r²SCAN run on TaCoNiRh in Pmmm finished: mean Bader charge on tantalum atoms = 1.41 e, mean Bader charge on cobalt atoms = -0.23 e, mean Bader charge on nickel atoms = -0.35 e, mean Bader charge on rhodium atoms = -0.83 e
r²SCAN run on Sn5(PO4)6 in R-3 finished: mean Bader charge on tin atoms = 2.54 e, mean Bader charge on phosphorus atoms = 3.91 e, mean Bader charge on oxygen atoms = -1.51 e
r²SCAN run on NbV4Mo3 in Pmmm finished: mean Bader charge on niobium atoms = 0.03 e, mean Bader charge on vanadium atoms = 0.53 e, mean Bader charge on molybdenum atoms = -0.72 e
r2SCAN+rVV10 run on CsErTa6Cl18 in P-31c finished: mean Bader charge on cesium atoms = 0.91 e, mean Bader charge on erbium atoms = 2.15 e, mean Bader charge on tantalum atoms = 1.43 e, mean Bader charge on chlorine atoms = -0.65 e
r²SCAN run on Ca3Rh3Ge8 in C2/m finished: mean Bader charge on calcium atoms = 1.37 e, mean Bader charge on rhodium atoms = -0.71 e, mean Bader charge on germanium atoms = -0.25 e
r²SCAN run on La3Ni2In7 in Cmmm finished: mean Bader charge on lanthanum atoms = 1.40 e, mean Bader charge on nickel atoms = -0.71 e, mean Bader charge on indium atoms = -0.40 e
r²SCAN run on HfRhCu4 in F-43m finished: mean Bader charge on hafnium atoms = 1.73 e, mean Bader charge on rhodium atoms = -0.78 e, mean Bader charge on copper atoms = -0.24 e
r²SCAN run on Nb4V2In3C3 in C2/c finished: mean Bader charge on niobium atoms = 1.23 e, mean Bader charge on vanadium atoms = 1.17 e, mean Bader charge on indium atoms = -0.54 e, mean Bader charge on carbon atoms = -1.88 e
r2SCAN+rVV10 run on CsLiHfSe3 in P21/m finished: mean Bader charge on cesium atoms = 0.80 e, mean Bader charge on lithium atoms = 0.86 e, mean Bader charge on hafnium atoms = 2.12 e, mean Bader charge on selenium atoms = -1.26 e
r2SCAN+rVV10 run on C17H18N2O2 in P-1 finished: mean Bader charge on carbon atoms = 0.16 e, mean Bader charge on hydrogen atoms = 0.07 e, mean Bader charge on oxygen atoms = -1.20 e, mean Bader charge on nitrogen atoms = -0.86 e
r²SCAN run on SrPd4In in F-43m finished: mean Bader charge on strontium atoms = 1.33 e, mean Bader charge on palladium atoms = -0.44 e, mean Bader charge on indium atoms = 0.44 e
r²SCAN run on Ca2Ag2Sn in C2/c finished: mean Bader charge on calcium atoms = 1.37 e, mean Bader charge on silver atoms = -0.85 e, mean Bader charge on tin atoms = -1.06 e